Calculated properties

* rhombohedral SnSi3Ge4 [R3m], Al replacing Sn (Al_Sn), 1 out of 4: PBEsol density of states within about 0.4 eV of the Fermi level 0.082 states/eV per atom